DFT results

Within r²SCAN+rVV10 shifted to the HSE06 gap, CuK2P3S9 in P21/c is found to have an onset of direct absorption at 1 per μm of 3.24 eV, a calculated onset above band gap of 0.28 eV, an onset of direct absorption at 10 per μm of 4.02 eV, a direct absorption at 589 nm of 0.00 per μm and an efficiency of an ideal solar cell 0.5 μm thick by direct absorption of 2.6 %.

Within r²SCAN+rVV10 shifted to the HSE06 gap, TlThCl5 in Immm is found to have an onset of direct absorption at 1 per μm of 5.20 eV, a calculated onset above band gap of 0.51 eV, an onset of direct absorption at 10 per μm of 5.76 eV, a direct absorption at 589 nm of 0.00 per μm and an efficiency of an ideal solar cell 0.5 μm thick by direct absorption of 0.0 %.

Within r²SCAN shifted to the HSE06 gap + SOC, Pa2KO5F in P4/mmm is found to have an onset of direct absorption at 1 per μm of 5.07 eV, a calculated onset above band gap of 0.70 eV, an onset of direct absorption at 10 per μm of 5.41 eV, a direct absorption at 589 nm of 0.00 per μm and an efficiency of an ideal solar cell 0.5 μm thick by direct absorption of 0.0 %.

Within r²SCAN shifted to the HSE06 gap, V2ScRb3O8 in P-3m1 is found to have an onset of direct absorption at 1 per μm of 4.84 eV, a calculated onset above band gap of 0.12 eV, an onset of direct absorption at 10 per μm of 5.21 eV, a direct absorption at 589 nm of 0.00 per μm and an efficiency of an ideal solar cell 0.5 μm thick by direct absorption of 0.0 %.

PdC6N2H18Cl2 in C2/m was studied in r²SCAN+rVV10 shifted to the HSE06 gap, where its onset of direct absorption at 1 per μm equals 4.30 eV, its calculated onset above band gap equals 0.34 eV, its onset of direct absorption at 10 per μm equals 5.61 eV, its direct absorption at 589 nm equals 0.00 per μm and its efficiency of an ideal solar cell 0.5 μm thick by direct absorption equals 0.0 %.

Within r²SCAN+rVV10 shifted to the HSE06 gap, CaTlPS4 in P21/m is found to have an onset of direct absorption at 1 per μm of 3.60 eV, an onset of direct absorption at 10 per μm of 4.22 eV and a direct absorption at 589 nm of 0.00 per μm.

Within r²SCAN shifted to the HSE06 gap, AuAc4LiO8 in Cmmm is found to have an onset of direct absorption at 1 per μm of 3.62 eV, a calculated onset above band gap of 0.65 eV, an onset of direct absorption at 10 per μm of 4.90 eV, a direct absorption at 589 nm of 0.00 per μm and an efficiency of an ideal solar cell 0.5 μm thick by direct absorption of 1.2 %.

Within r²SCAN shifted to the HSE06 gap, KH2F3 in C2/c is found to have an onset of direct absorption at 1 per μm of 9.81 eV, a calculated onset above band gap of 0.16 eV, an onset of direct absorption at 10 per μm of 10.46 eV, a direct absorption at 589 nm of 0.00 per μm and an efficiency of an ideal solar cell 0.5 μm thick by direct absorption of 0.0 %.

TlPbAlF6 in Imma was studied in r²SCAN shifted to the HSE06 gap + SOC, where its onset of direct absorption at 1 per μm equals 5.33 eV, its calculated onset above band gap equals 0.09 eV, its onset of direct absorption at 10 per μm equals 5.69 eV, its direct absorption at 589 nm equals 0.00 per μm and its efficiency of an ideal solar cell 0.5 μm thick by direct absorption equals 0.0 %.

C26H28N6 in P-1 was studied in r²SCAN+rVV10 shifted to the HSE06 gap, where its onset of direct absorption at 1 per μm equals 4.58 eV, its calculated onset above band gap equals 0.09 eV, its onset of direct absorption at 10 per μm equals 5.42 eV, its direct absorption at 589 nm equals 0.00 per μm and its efficiency of an ideal solar cell 0.5 μm thick by direct absorption equals 0.0 %.

CsRb2SrCl5 in Immm was studied in r²SCAN+rVV10 shifted to the HSE06 gap, where its onset of direct absorption at 1 per μm equals 6.11 eV, its calculated onset above band gap equals 0.26 eV, its onset of direct absorption at 10 per μm equals 7.21 eV, its direct absorption at 589 nm equals 0.00 per μm and its efficiency of an ideal solar cell 0.5 μm thick by direct absorption equals 0.0 %.

Ba3InCmS6 in R-3c was studied in r²SCAN+rVV10 shifted to the HSE06 gap, where its onset of direct absorption at 1 per μm equals 3.52 eV, its calculated onset above band gap equals 0.14 eV, its onset of direct absorption at 10 per μm equals 3.78 eV, its direct absorption at 589 nm equals 0.00 per μm and its efficiency of an ideal solar cell 0.5 μm thick by direct absorption equals 1.2 %.